First-principles data

| compound | case | method | remark | minimum Ru-Ru interatomic distance in the cluster [Å] | sum of the Bader charges of the cluster atoms [e] | cluster/support interaction energy with the isolated cluster kept at its adsorbed geometry (positive for attraction) [eV] |
|---|---|---|---|---|---|---|
| a 2-atom Ru cluster on Ge(100)-(2×1), with one H on each dimer atom | lowest form found, including any reaction with the surface | r2SCAN+rVV10 | an atom lies within the surface; it reacts with the surface, and a lower structure may well be missing | 2.99 | -0.36 | 7.92 |